DFT results

[LDA] intermetallic IrAg₂CuAl₄ in P3m1, #156, (11-20) surface, 4.2 Å thick film: work function Φ = 4.51 eV
[LDA] Mg4GaSn5 in P4/mmm, (110) surface, 9.4 Å film: work function Φ = 4.20 eV
[r2SCAN] LaRhGa in P63/mmc, (11-20) surface, 8.7 Å film (remark: doubtful: the cells may differ in a second way, such as a distortion that only some of them made, so their differences needn't come from the stated change): work function Φ = 3.69 eV
[PBEsol] thorium germanide Th₂Ge, (101) surface slab, about 12 Å thick, with zinc in place of the outermost germanium: work function Φ = 3.22 eV
[vdW-DF-cx] CuAl2-type AgIn₂, (100) surface, 10.2 Å thick film: work function Φ = 3.79 eV
[PBEsol] clinopyroxene manganese metagermanate, (001) surface, 7.7 Å thick film (remark: not the ground state): work function Φ = 4.72 eV
[r2SCAN] intermetallic Pd₈Cu in I4/mmm, #139, (110) surface, 17.3 Å thick film: work function Φ = 5.07 eV
[mBEEF] cesium mercury fluoride Cs₂HgF₆ in Fm-3m, #225, (110) surface, 12.8 Å thick film: work function Φ = 7.70 eV
[WC] intermetallic Mg₆Rh₂Pd in P-3m1, #164, (10-10) surface, 7.8 Å thick film: work function Φ = 3.39 eV
[r²SCAN+D3(BJ)-ATM] MgSc2N in P63/mmc, (11-20) surface, 4.8 Å film: work function Φ = 3.23 eV
[PBEsol] SrFe₂NAs in Cmcm, #63, (100) surface, 5.8 Å thick film: work function Φ = 3.69 eV
[r2SCAN] zirconium manganese germanide ZrMnGe in Pnma, #62, (010) surface, 7.4 Å thick film (remark: doubtful): work function Φ = 4.11 eV
[TM] NbWS₂Te₂ in Cm, #8, two-dimensional crystal, 2 monolayers (remark: doubtful): work function Φ = 4.97 eV
[r²SCAN+D3(BJ)] titanium aluminum oxide Ti₂AlO₅ in Cmcm, #63, (001) surface, 4.8 Å thick film: work function Φ = 3.36 eV
[r2SCAN] intermetallic Ti₄RhAg in P4/mmm, #123, (110) surface, 8.5 Å thick film: work function Φ = 4.04 eV
[WC] CaScSe2, (100) film, about 8 Å thick ({110} on the underlying cubic axes), with Ba for the outermost Ca: work function Φ = 2.06 eV
[r²SCAN+SOC] intermetallic Y₃PtZn₂ in P-3m1, #164, (10-10) surface, 8.5 Å thick film: work function Φ = 3.48 eV
[LDA] hafnium molybdenum antimonide HfMoSb₄ in Cm, #8, (010) surface, 5.4 Å thick film: work function Φ = 4.50 eV
[PBEsol] intermetallic Ru₃Co₂Cu in Amm2, #38, (010) surface, 3.9 Å thick film: work function Φ = 4.45 eV
[PBEsol] intermetallic Ba₃Mg₂ in P4/mmm, #123, (101) surface, 8.4 Å thick film: work function Φ = 2.65 eV
[HSE06] HfTi2C in Cmmm, (100) surface, 9.2 Å film: work function Φ = 4.02 eV
[r²SCAN+D3(BJ)+SOC] intermetallic Au₂Zn₂In in I4/mmm, #139, (101) surface, 10.7 Å thick film: work function Φ = 4.27 eV
[LDA] intermetallic MgNi₂Ga in P4/mmm, #123, (110) surface, 6.2 Å thick film: work function Φ = 4.51 eV
[PBEsol] ordered Mg₀.₅Zn₀.₅La in Fm-3m, #225, (110) surface, 8.0 Å thick film: work function Φ = 3.27 eV